First-principles data

compound, symmetry, system, theory, density of electronic states g(E) within roughly 0.4 eV on either side of the Fermi level [states/eV per atom], spin polarization near the Fermi level [%], total spin moment per cell [Bohr magnetons], largest local spin magnetic moment μ_spin [Bohr magnetons]
Cr3Fe3Ge2, P-6m2, "neutral Ge monovacancy (V_Ge) (site 1 of 2), supercell size: 24 atoms", PBE, 1.078, 3.44, 17.76, 2.004